crystal & space group & system & method & remark & result \\
\hline
C$_{2}$N$_{2}$Te$_{2}$Se & Pnma & P = 1 GPa & rVV10 & - & V/N 23 A^3/atom \\
SnGe$_{6}$Se$_{3}$Te$_{4}$ & R3m & - & SCAN+rVV10 & doubtful: it includes the strain energy of another functional's geometry & formation energy -0.1 eV atom⁻¹ \\
Fe$_{3}$As & Pm$\bar{3}$n & - & HSE06 & - & formation energy -0.1 eV atom⁻¹ \\
WNbSi$_{3}$C$_{5}$ & P3m1 & - & PET-OMat-S (machine-learned potential) & - & compression modulus 195 GPa \\
C$_{6}$F$_{15}$P & R$\bar{3}$ & P = 1.5 GPa & LDA & - & computed VBM–CBM gap 4.8 eV \\
LaMnSb$_{2}$ & P4/nmm & using the YMnSb$_{2}$ cell parameters & r²SCAN & - & net magnetic moment μ 0.0 μB per atom \\
Cr$_{3}$Pt$_{12}$Al & P4/mmm & - & HSE06 & - & net magnetic moment μ 0.5 μB per atom \\
TaVCo & P4/nbm & - & r²SCAN & - & density of states N(E) averaged over approximately E$_{F}$ ± 0.4 eV 1.021 states/eV per atom \\
C5H4N2O3S2 & P-1 & - & r2SCAN+D3(BJ)-ATM & - & computed VBM–CBM gap 2.4 eV \\
Cu2CaGeS2Te2 & P1 & - & SevenNet-l3i5 (machine-learned potential) & - & V/N 25 A^3/atom \\
Ti3Ru5 & P4/mmm & - & r²SCAN & - & density of states N(E) averaged over approximately E$_{F}$ ± 0.2 eV 0.771 states/eV per atom; shear modulus (VRH average) 111.5 GPa; modulus of elasticity (Hill average) 289.8 GPa; C11 419.8 GPa; C12 154.2 GPa; C13 156.6 GPa \\
Ta$_{2}$TiSi$_{3}$C$_{6}$ & P3m1 & +1% biaxial strain parallel to (11$\bar{2}$0) & PBEsol & - & E$_{strain}$ 3.039 meV atom⁻¹; average in-plane normal stress (+ tensile, − compressive) 4.057 GPa \\